Computed values

Within PBE0-D3(BJ)//ωB97X-D3(BJ), the gas-phase ion-pair dissociation e⁻ + SnClI3 → SnClI2⁺ + I⁻ + e⁻ (remark: not checked against measurements) is found to have a thermochemical reaction threshold ΔE(0 K) of 7.31 eV.
An O atom (bonded to H and C, and to Al of the surface) of intact adsorbed acetylacetone (enol) on bare AlN(10-10) (coverage 1.08 per nm²) was studied in r2SCAN ΔSCF on r2SCAN+rVV10 geometries (remark: its lab check passed, but had no case like this; at best metastable, as a reacted form is lower), where its O 1s XPS binding energy referred to the vacuum level of the surface before adsorption and calibrated to a single measured peak equals 538.89 eV.
the elementary step CH3CH* + * → CH3C* + H* on NbSi2(10-12) with Si termination was studied in rev-vdW-DF2 (remark: this method missed its lab check), where its activation energy from the adsorbed reactant equals 0.48 eV.
The reaction Ru(PhEt)(Et-chd) → Ru(PhEt)* + Et-chd* (Ru(PhEt)(Et-chd) = (1-ethyl-1,4-cyclohexadiene)(ethylbenzene)ruthenium) at a full inhibitor layer of ethanol (bound by EtOH → C2H5O* + ½ H2; 5.7 per nm²) on Ru (0001), bare (surface cell area 1.57 nm²) was studied in optB88-vdW//r2SCAN+rVV10 (remark: not checked against measurements; from a constrained structure, not a true saddle; the inhibitors move aside, over an unknown barrier), where its ETS − E(separated reactants) equals 4.34 eV, its reaction barrier from the adsorbed state equals 5.31 eV and its ΔETS = ETS(with inhibitor) − ETS(without inhibitor), best site on each surface equals 6.16 eV.
Within RPBE//rev-vdW-DF2, adsorbed Ti(HCl)(NH)Cl on N/Ti-terminated TiN(100) (remark: the same calculation in rev-vdW-DF2 missed its lab check) is found to have a formation energy referenced to solid Ti and gas-phase HCl, NH3 and H2 of -1.59 eV.
Within r2SCAN-D4//ωB97X-D3(BJ), the gas-phase ion-pair formation e⁻ + BHF2 → BHF⁺ + F⁻ + e⁻ (remark: not checked against measurements) is found to have a thermochemical reaction threshold ΔE(0 K) of 12.12 eV.
Within harmonic transition-state theory on RPBE//rev-vdW-DF2, Al(C2H5)Cl2(ads) → AlCl2(ads) + C2H5(ads) on Al3Ta(110) with Al termination (remark: the saddle is mainly another motion than the bond's breaking) is found to have a log₁₀ of the forward rate constant kf (s⁻¹) at 200 °C of 5.2, a log₁₀ of the forward rate constant kf (s⁻¹) at 300 °C of 6.4, a log₁₀ of the forward rate constant kf (s⁻¹) at 400 °C of 7.3, a log₁₀(k_−1/s⁻¹), reverse step, per site with θ = 1 for each reacting adsorbate, T = 300 °C of 9.4 and a log10 of the reactive sticking coefficient at 300 °C of -2.4.
The intrinsic stacking fault on (111) in BN [F-43m] (under 3% tensile strain along the plane's normal, counting the work against that constant stress) was studied in HSE06 on r2SCAN geometries, where its −eΔφ across the fault, going toward the cation face (φ = electrostatic potential) equals 0.087 eV.
Within ωB97M-V//ωB97X-D3(BJ), the gas-phase dissociation IrCp(py) → Ir(py) + Cp (py: pyridine) (remark: not checked against measurements) is found to have a bond dissociation energy (BDE) at 0 K of 5.10 eV.
β-Ga2O3:Al (C2/m, [Al] = 9.5×10²⁰ cm⁻³, on 2.5% of Ga sites) (periodic array of neutral dopants, site beside 6 O, at the undoped r2SCAN lattice, a competing form, moved to the site beside 4 O, site symmetry m) was studied in r²SCAN (remark: not checked against measurements), where its energy relative to the preferred form with site symmetry m equals 0.06 eV, its average bond length around Al equals 1.774 angstrom, its shortest distance from Al to an atom in its first coordination shell equals 1.765 angstrom, its longest bond distance from Al to its first coordination shell equals 1.800 angstrom and its Al off-center displacement equals 0.01 angstrom.
Within one-shot HSE06 on r2SCAN+rVV10 orbitals and geometries, a slab model of the orthorhombic Pca21 Hf0.5Zr0.5O2 (101) surface (free-standing, 8 cation layers) (polar axis [001], Hf planes alternating with Zr planes, adsorbed F⁻ (positive face) and F on O sites (negative face), each at a coverage of 2 per 37 Å²) (remark: not checked against measurements; it may have no barrier to the lower form; only metastable; the k-mesh can miss a band edge) is found to have an ionization energy at the positive polar face of 6.67 eV, an ionisation energy I of the surface with negative bound charge of 7.82 eV, an electron affinity (EA) on the face with positive polarisation charge of 1.75 eV, an electron affinity (negative polarization face) of 2.89 eV and a calculated bandgap energy (counting any surface states) of 4.92 eV.
ζ-CoZn13 was studied in RPBE//rev-vdW-DF2 (remark: not checked against measurements), where its E_f equals -0.05 eV atom⁻¹.